DFT results

1. Ag<sub>2</sub>CuSn (space group Pmm2, no. 25): MACE-MPA-0 (machine-learned potential) polycrystalline shear modulus in the Voigt-Reuss-Hill approximation 19.81 GPa, VRH-averaged elastic modulus E 54.54 GPa, Hill-averaged Poisson ratio 0.376
2. CoNiAl<sub>2</sub> (space group P2<sub>1</sub>, no. 4): EAM (force field) polycrystalline shear modulus in the Voigt-Reuss-Hill approximation 75.54 GPa, VRH-averaged elastic modulus E 198.3 GPa, Hill-averaged Poisson ratio 0.312, speed of sound (longitudinal, polycrystalline) 6.748 km/s, shear sound speed (polycrystalline) 3.524 km/s, θ<sub>D</sub> from elastic constants 516.9 K
3. ordered Ga<sub>0.8</sub>Al<sub>0.2</sub>Sb (space group Imm2, no. 44): PET-MAD-S 1.6 (machine-learned potential) polycrystalline shear modulus in the Voigt-Reuss-Hill approximation 27.68 GPa, VRH-averaged elastic modulus E 69.93 GPa, Hill-averaged Poisson ratio 0.263, empirically estimated Vickers hardness 4.180 GPa, speed of sound (longitudinal, polycrystalline) 4.056 km/s, shear sound speed (polycrystalline) 2.301 km/s
4. ordered In<sub>0.5</sub>Ga<sub>0.5</sub>Se (space group Pmn2<sub>1</sub>, no. 31): MACE-MPA-0+D3(BJ) (machine-learned potential) polycrystalline shear modulus in the Voigt-Reuss-Hill approximation 18.55 GPa, VRH-averaged elastic modulus E 46.55 GPa, Hill-averaged Poisson ratio 0.255
5. ScAlO<sub>3</sub> (scandium aluminate) (space group R3c, no. 161): rigid-ion Morse (force field) polycrystalline shear modulus in the Voigt-Reuss-Hill approximation 106.2 GPa, VRH-averaged elastic modulus E 272.9 GPa, elastic constant C<sub>11</sub> 408.2 GPa, elastic constant C<sub>12</sub> 170.7 GPa, elastic constant C<sub>13</sub> 119.4 GPa, elastic constant C<sub>33</sub> 302.5 GPa [experiment: ScAlO3 (perovskite, Pnma): shear modulus 140 GPa (isotropic aggregate value)]
6. Sr2PdPt3 (space group R-3m): PET-OMat-S (machine-learned potential) polycrystalline shear modulus in the Voigt-Reuss-Hill approximation 43.93 GPa, VRH-averaged elastic modulus E 115.5 GPa, maximum zone-centre vibrational frequency of the computational cell 189.6 1/cm, E<sub>mix</sub> (ref. SrPt<sub>2</sub> and SrPd<sub>2</sub>, both Fd-3m) -3.399 meV per atom, Hill-averaged Poisson ratio 0.315, speed of sound (longitudinal, polycrystalline) 3.721 km/s
7. IrPtSi<sub>2</sub> (space group Pmn2<sub>1</sub>, no. 31): PET-MAD-S 1.6 (machine-learned potential) polycrystalline shear modulus in the Voigt-Reuss-Hill approximation 101.7 GPa, VRH-averaged elastic modulus E 256.9 GPa
8. ordered Sn<sub>0.25</sub>Ge<sub>0.375</sub>Si<sub>0.375</sub> (space group R3m, no. 160): PET-OMat-S (machine-learned potential) polycrystalline shear modulus in the Voigt-Reuss-Hill approximation 35.98 GPa, VRH-averaged elastic modulus E 89.06 GPa, elastic constant C<sub>11</sub> 107.4 GPa, elastic constant C<sub>12</sub> 31.87 GPa, elastic constant C<sub>13</sub> 27.84 GPa, elastic constant C<sub>33</sub> 120.0 GPa